Simulation summary

Gd2ZnO4 (space group C2/m) | DFT (r2SCAN) | mean atomic volume 14.7 Å3/atom
Ta$_{3}$La$_{2}$O$_{8}$S$_{2}$ (space group Pnnm, #58), point defect C$_{\mathrm{O}}$, at (x, y, z) = (0.13, 0.55, 0), Wyckoff 4g | r²SCAN with HSE06 band edges (remark: further charges may be stable) | (2-/1-) defect level above the top of the valence band 0.78 eV | (2-/1-) defect level below the bottom of the conduction band 1.02 eV